Calculated properties

crystal & symmetry & functional & DOS near EF (about ±0.2 eV) [states/eV per atom] & average Fermi velocity [10⁵ m/s] & ħω_p (directional average) [eV] & bare in-plane plasma frequency ωp,ab [eV] & ħω_p,c [eV] & bulk resistivity × MFP, directional mean [10⁻¹⁶ Ω m²] \\
\hline
tetragonal TiZrCu & I4mm & LDA & 0.681 & 3.261 & 3.567 & 3.692 & 3.303 & 15.60 \\